compound	system	method	remark	result
orthorhombic Hf0.5Zr0.5O2(100) on amorphous SiO2	Hf atom (bonded to 6 O at 2.02 to 2.16 Å; 2.4 Å from the defect's centre; 3.9 Å into the orthorhombic Hf0.5Zr0.5O2 from the interface) at an O vacancy (charge +2; 4.5 Å into the orthorhombic Hf0.5Zr0.5O2 from the interface) in a stack	PBEsol ΔSCF on HSE06 geometries	atoms' shifts narrowly missed their lab check; one small model of the interface; the alloy is an ordered stand-in; includes a wider rearrangement of the stack; the frozen core made Hf's shifts 21% too large in test molecules	ΔBE Hf 4f vs. the mean reference line in pristine orthorhombic Hf0.5Zr0.5O2 0.27 eV; initial-state effect on the Hf 4f core-level shift relative to the mean Hf 4f line of defect-free orthorhombic Hf0.5Zr0.5O2 0.27 eV; final-state contribution to the Hf 4f core-level shift relative to the average line inside defect-free orthorhombic Hf0.5Zr0.5O2 0.00 eV
a-HfO2/a-InGa3Zn2O8 stack	Hf atom (bonded to 6 O at 2.02 to 2.32 Å and 2 F at 2.14 to 2.50 Å; bonded to the added F; 0.2 Å into the amorphous HfO2 from the interface) at an O vacancy with added 2 F (charge 0; 0.2 Å into the amorphous HfO2 from the interface) in a stack	PBEsol ΔSCF on HSE06 geometries	atoms' shifts narrowly missed their lab check; one small model of the interface; includes a wider rearrangement of the stack; a lower structure may be missing; the frozen core made Hf's shifts 21% too large in test molecules	Hf 4f CLS vs. the same atom with the defect absent 0.43 eV; Hf 4f core-level shift in the initial-state approximation, with respect to the same atom in the absence of the defect 0.41 eV; final-state term of ΔEB(Hf 4f) relative to the same atom in the defect-free model 0.02 eV